DFT results

## LaCo$_{3}$B$_{2}$ [P6/mmm]
r2SCAN meta-GGA results
density: 8.23 g/cm³
energy above competing phases: 96 meV/atom
cohesive energy: 5.35 eV/atom
states at Fermi level: 0.34 per eV per atom

## Cu2Mg3S4 [R-3m]
HSE06 hybrid DFT results
calculated least direct gap: 2.89 eV

## KNaMn$_{2}$O$_{4}$ [Pmn2$_{1}$]
r2SCAN+U+rVV10 results
volume: 11.8 Å³ per atom

## La$_{10}$Pb$_{3}$I$_{4}$ [P31m]
r2SCAN meta-GGA results
volume: 33.1 Å³ per atom

## Hf$_{2}$TaTc [P4mm]
r2SCAN+rVV10 results
calculated band gap: 0.00 eV

## Mn$_{2}$F$_{5}$ [C2/c]
r2SCAN+U results
largest atomic moment: 4.16 μB
magnetisation: 0.00 T
lead of parallel spins over the best other order: -5 meV per magnetic atom

## PaO$_{2}$I [P$\bar{3}$m1]
r2SCAN+rVV10 results
density: 8.58 g/cm³
cohesive energy: 6.61 eV/atom

## K3Sb [P63/m]
DFT (PBE) results
formation energy: -0.39 eV per atom
experiment: K3Sb (phase not stated): formation enthalpy -188.4 kJ/mol